Calculated properties

At the r²SCAN+D4 level, Ga<sub>2</sub>Al<sub>3</sub>P<sub>4</sub>As in No. 44 shows a ΔE<sub>f</sub> of -0.62 eV atom⁻¹.
According to LDA, Ge<sub>3</sub>Si<sub>5</sub> in No. 160 has a ΔE<sub>f</sub> of 0.02 eV atom⁻¹.
According to PBEsol, SrCa<sub>3</sub>Ru<sub>4</sub>P<sub>4</sub> in No. 107 has a ΔE<sub>f</sub> of -0.87 eV atom⁻¹.
At the PBEsol level, MgAu<sub>2</sub>GeS<sub>2</sub>Se<sub>2</sub> in No. 5 shows a ΔE<sub>f</sub> of -0.44 eV atom⁻¹.
According to PBEsol, MnCo<sub>2</sub>In in No. 225 has a ΔE<sub>f</sub> of 0.08 eV atom⁻¹.
At the optPBE-vdW level, Hf<sub>3</sub>Mn<sub>2</sub>In in No. 65 shows a ΔE<sub>f</sub> of -0.10 eV atom⁻¹.
According to r²SCAN+D3(BJ), hexagonal At2HLa in #194 has a ΔE<sub>f</sub> of -1.53 eV atom⁻¹.
According to rMS-RPBEl, InGa6P5As2 in R3m (remark: doubtful: it includes the strain energy of another functional's geometry) has a ΔE<sub>f</sub> of -0.32 eV atom⁻¹.
At the optB86b-vdW level, Ga2AlAs3 in C222 (remark: doubtful: it includes the strain energy of another functional's geometry) shows a ΔE<sub>f</sub> of -0.37 eV atom⁻¹.
According to PBEsol, Ca<sub>3</sub>SiO in No. 74 has a ΔE<sub>f</sub> of -1.55 eV atom⁻¹.
According to BEEF-vdW, Mn<sub>10</sub>PbSi in No. 12 (remark: doubtful: it includes the strain energy of another functional's geometry) has a ΔE<sub>f</sub> of 0.31 eV atom⁻¹.
According to SevenNet-l3i5+D3(BJ) (machine-learned potential), SiS2 in P21/c has a ΔE<sub>f</sub> of -0.75 eV atom⁻¹. Experimentally, SiS2 (Ibam) has a formation enthalpy of -250.6 kJ/mol (298 K).
At the LDA level, ScTiFe<sub>2</sub>Re<sub>2</sub> in No. 44 (remark: doubtful: it includes the strain energy of another functional's geometry) shows a ΔE<sub>f</sub> of -0.20 eV atom⁻¹.
At the OFR2 level, Ba<sub>4</sub>Te<sub>3</sub>O in No. 221 shows a ΔE<sub>f</sub> of -1.81 eV atom⁻¹.
At the HSE06+D3(BJ) level, AsP5 in Cm shows a ΔE<sub>f</sub> of 0.04 eV atom⁻¹.
At the optB88-vdW level, BaMgAl in No. 139 shows a ΔE<sub>f</sub> of -0.20 eV atom⁻¹.
According to PBEsol, BaCaZnBiAs in No. 36 has a ΔE<sub>f</sub> of -0.86 eV atom⁻¹.
According to MACE-MPA-0 (machine-learned potential), Mg<sub>4</sub>LaAg in No. 123 has a ΔE<sub>f</sub> of -0.10 eV atom⁻¹.
According to PBEsol, Ti<sub>3</sub>NbCN<sub>3</sub> in No. 160 has a ΔE<sub>f</sub> of -1.56 eV atom⁻¹.
According to PET-MAD-S 1.6 (machine-learned potential), Na2BeGeSe3S in P1 has a ΔE<sub>f</sub> of -0.95 eV atom⁻¹.
According to PET-MAD-S 1.6 (machine-learned potential), NaIr2 in Fd-3m has a ΔE<sub>f</sub> of 0.16 eV atom⁻¹.
According to PBEsol, Ca3La3AsP2S3 in Cm has a ΔE<sub>f</sub> of -1.81 eV atom⁻¹.
At the PET-OMAD-S (machine-learned potential) level, Au<sub>3</sub>Ge in No. 221 shows a ΔE<sub>f</sub> of 0.09 eV atom⁻¹.
According to HSE06, SrRuNi in Imma has a ΔE<sub>f</sub> of 0.23 eV atom⁻¹.
At the PET-OMat-S (machine-learned potential) level, Pb<sub>2</sub>ZnSn<sub>2</sub>S<sub>5</sub> in No. 166 shows a ΔE<sub>f</sub> of -0.45 eV atom⁻¹.
At the r2SCAN level, BeZn<sub>3</sub>Se<sub>2</sub>STe in No. 8 shows a ΔE<sub>f</sub> of -0.78 eV atom⁻¹.
At the MS2 level, GaPO<sub>2</sub>S<sub>2</sub> in No. 1 (remark: doubtful: it includes the strain energy of another functional's geometry) shows a ΔE<sub>f</sub> of -1.31 eV atom⁻¹.
According to r²SCAN+D3(BJ)-ATM, ZnSiS3 in R-3 has a ΔE<sub>f</sub> of -0.72 eV atom⁻¹.
At the PBEsol+D3(BJ) level, AgAlSe<sub>2</sub> in No. 84 (remark: doubtful: it relaxed to a cell whose proportions differ from the given one's by over 8%) shows a ΔE<sub>f</sub> of -0.38 eV atom⁻¹.
At the LDA level, TaNbS<sub>2</sub> in No. 162 shows a ΔE<sub>f</sub> of -1.14 eV atom⁻¹.
At the HSE06 level, MgAc<sub>2</sub>O<sub>4</sub> in No. 139 shows a ΔE<sub>f</sub> of -3.22 eV atom⁻¹.
At the SevenNet-l3i5+D3(BJ) (machine-learned potential) level, NbOBr<sub>2</sub>I in No. 12 shows a ΔE<sub>f</sub> of -1.43 eV atom⁻¹.